First-principles data

glaserite-type K₃LuV₂O₈ / DSH / calculated lowest direct bandgap 7.413 eV
In3GaAl2P6 (space group P3m1) / hybrid DFT (HSE06) / calculated lowest direct bandgap 1.722 eV